| Compound | Symmetry | Method | Elastic Debye temperature [K] |
|---|---|---|---|
| Al2YBiO6 | Cm | SevenNet-0 (machine-learned potential) | 368.9 |
| CsAuS2 | P4/mbm | PBEsol | 161.7 |
| TiVFeCo | F-43m | PBEsol | 449.4 |
| Co2 Ni1 W1 | I4/mmm | PBEsol | 474.3 |
| Au1 Pt3 | Pm-3m | MACE-MPA-0 (machine-learned potential) | 205.1 |
| Au1 Ca2 Cu1 | Cmmm | PBEsol | 226.4 |
| Mo1 Ni2 | P6/mmm | PBEsol | 483.0 |
| ordered Hf0.5Ti2.5Ni2Zn | I4/mmm | PET-OMat-S (machine-learned potential) | 238.8 |
| Mo3 Nb1 | Immm | r2SCAN | 439.3 |
| Hf5 Ir6 Mg1 | Immm | PBEsol | 281.5 |
| Al3 B2 P5 | Imm2 | r2SCAN | 692.7 |
| BaSrIrGa | Cm | r2SCAN | 114.8 |
| Cd2 In3 Mg1 Sc6 | C2/m | PET-MAD-S 1.6 (machine-learned potential) | 290.7 |
| Y5ScNi2Zn4 | C2/m | r2SCAN | 309.6 |
| Ni6Pd2Sn3Sb | Pmm2 | r2SCAN | 293.0 |
| Ga4 La3 Pd4 | Immm | r2SCAN | 168.3 |
| B4 Hf1 Nb2 | Immm | PBEsol | 743.9 |
| C1 Sc4 Se3 | Cmmm | HISS | 478.8 |
| NbWPd2Si2 | P21/m | PBEsol | 390.1 |
| Hg4 Mg2 S2 Se1 Te3 | P1 | r2SCAN | 163.7 |
| NiPd3Pt4Bi8 | P-3m1 | PET-OMat-S (machine-learned potential) | 162.9 |
| ordered Sn0.25Ge0.75S0.25Te0.25Se0.5 | Pm | PBEsol | 254.1 |
| MgGeN2 | P21/c | PBEsol | 574.1 |
| Cs2CdGeS3O | P1 | MACE-MPA-0 (machine-learned potential) | 155.2 |
| Mg1 Rh1 Si2 | Cmcm | PBEsol | 454.5 |
| Mg3La4Co2 | P2/m | PBEsol | 197.9 |
| Ca2 Ni9 Sr1 | R-3m | SevenNet-l3i5 (machine-learned potential) | 357.1 |
| B2 Ba2 Ca1 S6 | C2/m | PBEsol | 262.4 |
| La2 Ni2 Zn1 | C2/m | r2SCAN | 200.4 |
| Co5 Mn3 | Pmm2 | MACE-MPA-0 (machine-learned potential) | 473.5 |
| Ge4 Mo3 Zr2 | P21/c | PBEsol | 416.0 |
| La2Cu5PdAl | Cm | PET-OMat-S (machine-learned potential) | 201.5 |